Simulation summary

Crystal & System & Functional & Remark & Result \\
\hline
reaction Ir(EtCp)(CO)2* → Ir(CO)2* + (EtCp)* on Ir(111) precovered with 7.4 O per nm² & 1.61 nm² cell & harmonic transition-state theory on rev-vdW-DF2 & this method missed its lab check on clean surfaces' barriers; may be too fast, as any rise to the separated fragments isn't counted & log10(k1/s⁻¹), forward step, T = 200 °C 9.1; log10(k1/s⁻¹), forward step, T = 300 °C 9.9; log10(k1/s⁻¹), forward step, T = 400 °C 10.4; log10(sr) at 300 °C, with sr the reactive sticking coefficient without blocking by the layer 0.0 \\
the reaction CH3C(O)2CHC(CH3)O* + O* → CH3C(O)2CHC(CH2)O* + OH* on Rh(100) & - & harmonic transition-state theory on r²SCAN+rVV10//rev-vdW-DF2 & the same calculation in rev-vdW-DF2 missed its lab check on barriers; a lower path, on which other bonds change too, may exist & log10 of the forward rate coefficient in s⁻¹ per surface site at 200 °C, for unit coverages of the reactants 4.1; log10 of the forward rate coefficient in s⁻¹ per surface site at 300 °C, for unit coverages of the reactants 5.4; log10 of the forward rate coefficient in s⁻¹ per surface site at 400 °C, for unit coverages of the reactants 6.4; lg(k_rev/s⁻¹) at 300 °C, site-normalised, unit coverages 1.2 \\
reaction Ru(CH3)Cp(CO)2* → Ru(CH2)Cp(CO)2* + H* on Ru(0001) precovered with 10.1 H per nm² & 1.59 nm² cell & harmonic transition-state theory on rev-vdW-DF2 & this method missed its lab check on clean surfaces' barriers; the search may have missed a lower arrangement of the layer; may be too fast, as any rise to the separated fragments isn't counted & log10(k1/s⁻¹), forward step, T = 200 °C 9.0; log10(k1/s⁻¹), forward step, T = 300 °C 9.7; log10(k1/s⁻¹), forward step, T = 400 °C 10.2; log10(sr) at 300 °C, with sr the reactive sticking coefficient without blocking by the layer 0.0 \\